Simulation summary

DFT (r2SCAN) predicts that tetragonal V4ZnAl in P4/mmm has a density of states at the Fermi energy of 0.54 per eV per atom.
DFT (r2SCAN) gives Mg3Au4Ga7 in C2/m a density of states at the Fermi energy of 0.29 per eV per atom.
DFT (r2SCAN) gives tetragonal Sr2MgNi3Sn4 in P-4m2 a density of states at the Fermi energy of 0.51 per eV per atom.
r2SCAN+U predicts that cubic CuRh2O4 has a density of states at the Fermi energy of 0.72 per eV per atom.
DFT (r2SCAN) predicts that orthorhombic EuAuAl in Pnma has a density of states at the Fermi energy of 0.57 per eV per atom.
DFT (r2SCAN) gives orthorhombic Ca3Ga3Al2 in Cmcm a density of states at the Fermi energy of 0.27 per eV per atom.
DFT (r2SCAN) gives monoclinic CuZn2 in C2/m a density of states at the Fermi energy of 0.24 per eV per atom.
DFT (r2SCAN) predicts that trigonal Y3NS2 in P-3m1 has a density of states at the Fermi energy of 0.34 per eV per atom.
DFT (r2SCAN) gives tetragonal Ni5CuGa4 in P4/mmm a density of states at the Fermi energy of 0.43 per eV per atom.
DFT (r2SCAN) gives tetragonal VMoPt2 in P4/mmm a density of states at the Fermi energy of 0.68 per eV per atom.
DFT (r2SCAN) gives monoclinic SrPtF5 in C2/c a density of states at the Fermi energy of 0.12 per eV per atom.
DFT (r2SCAN) predicts that monoclinic La2GeSi2 in C2/m has a density of states at the Fermi energy of 0.43 per eV per atom.
DFT (r2SCAN) predicts that hexagonal Sr2Pd3Zn in P63/mmc has a density of states at the Fermi energy of 0.39 per eV per atom.
DFT (r2SCAN) gives orthorhombic TiCuIn in Cmcm a density of states at the Fermi energy of 0.47 per eV per atom.
r2SCAN+rVV10 gives tetragonal YSbTe in I4/mmm a density of states at the Fermi energy of 0.13 per eV per atom.
DFT (r2SCAN) gives Ba2GeSi in Amm2 a density of states at the Fermi energy of 0.35 per eV per atom.